DFT results

gallium nitride (GaN), P at the N position complexed with interstitial H, total magnetic moment 1 μB for q = 0 and 0 μB for q = -1, metastable configuration at q = -1
functional: DD-r2SCAN + one-dimensional multiphonon theory with HSE06 coupling
remark: one charge is never the lowest (negative U); such values missed their lab check badly, and real capture can be far faster
direct multiphonon capture cross-section at 300 K (electron capture at charge 0): 1.1e-14 cm²

m-HfO2, Mg at the Hf position complexed with interstitial H, M_tot = 1 μ_B at q = 0, M_tot = 0 μ_B at q = -1
functional: HSE06 + one-dimensional multiphonon theory
remark: one charge is never the lowest (negative U); the host also self-traps holes; from an extrapolated curve; near or past the s-wave limit, so it only shows fast capture; such values missed their lab check badly, and real capture can be far faster
direct multiphonon capture cross-section at 300 K (hole capture at charge -1): 3.6e-14 cm²
direct multiphonon capture cross-section at 150 K (hole capture at charge -1): 3e-14 cm²
direct multiphonon capture cross-section at 450 K (hole capture at charge -1): 3.9e-14 cm²
direct multiphonon capture coefficient at 300 K (hole capture at charge -1): 2.4e-07 cm³/s
activation energy of the capture cross-section near 300 K (hole capture at charge -1): 0.01 eV

beta-Ga2O3, N at the O position complexed with a vacancy on the O sublattice, 4-fold Ga-coordinated O site (mean distance 2.01 Å) and 3-fold Ga-coordinated O site (mean distance 1.87 Å), total magnetic moment 1 μB for q = 0 and 0 μB for q = -1, metastable configuration for q = 0
functional: HISS + one-dimensional multiphonon theory with HSE06 coupling
remark: one charge is never the lowest (negative U); such values missed their lab check badly, and real capture can be far faster
direct multiphonon capture cross-section at 300 K (electron capture at charge 0): 5.8e-15 cm²

4H-SiC (P63mc), C on Si's site next to Cl on C's site, on the hexagonal site of C and the quasi-cubic site of Si, net spin 0 μB at charge +3 and 1 μB at charge +2, in a metastable form at charge +2
functional: r2SCAN + one-dimensional multiphonon theory with HSE06 coupling
remark: the repulsion is overstated; such values missed their lab check badly, and real capture can be far faster
direct multiphonon capture cross-section at 300 K (hole capture at charge +2): 4.4e-21 cm²